DFT results

Q: What does vdW-DF2 give for cyclopentadienylcobalt dicarbonyl on clean Ta(110) (adsorbed as the whole molecule, 0.81 per square nanometre)?
A: The d_min(C_ads-Ta_surf) is 2.17 Å.